First-principles data

crystal & symmetry & method & total magnetic moment per atom [μ_B/atom] \\
\hline
KTlCu2O2 & No. 44 & r²SCAN & 0.00 \\